Calculated properties

We ran r²SCAN + transition-state theory with r²SCAN vibrations on the Si adatom on the Pd-terminated Pd2Si(10-11) surface (Fe2P structure) (most stable termination, unreconstructed) (remark: this method missed its lab check on pure metals' adatoms; the vibrations may not be converged with the k-points; the crystal distorts easily, so it may depend on the cell; may be far off, as the crystal is nearly unstable; the path runs obliquely to this direction) and found that its log10 of the defect diffusion coefficient in cm²/s at 300 °C perpendicular to [010] is -7.7, its log10 of the surface-layer thickness–diffusivity product for mass transport (δD, cm^3 s^-1), 100 °C, across [010], at exact stoichiometry is -30.2, its log10 of the surface-layer thickness–diffusivity product for mass transport (δD, cm^3 s^-1), 300 °C, across [010], at exact stoichiometry is -23.1 and its log10 of the surface-layer thickness–diffusivity product for mass transport (δD, cm^3 s^-1), 400 °C, across [010], at exact stoichiometry is -21.2.
When the Si vacancy on Mo/Si-terminated A15 Mo3Si(100) (most stable termination, unreconstructed) is calculated with r²SCAN + transition-state theory with r²SCAN vibrations (remark: this method missed its lab check on pure metals' adatoms; a lower path may exist), the log₁₀[D/(cm² s⁻¹)] of the defect itself at 300 °C in the slower of two perpendicular surface directions is -35.4, the log₁₀ of the surface diffusion parameter δD_s (cm³/s) for mass transport on a stoichiometric crystal at 100 °C, along the lower-diffusivity of two orthogonal in-plane axes is -101.3, the log₁₀ of the surface diffusion parameter δD_s (cm³/s) for mass transport on a stoichiometric crystal at 300 °C, along the lower-diffusivity of two orthogonal in-plane axes is -68.2 and the log₁₀ of the surface diffusion parameter δD_s (cm³/s) for mass transport on a stoichiometric crystal at 400 °C, along the lower-diffusivity of two orthogonal in-plane axes is -59.1.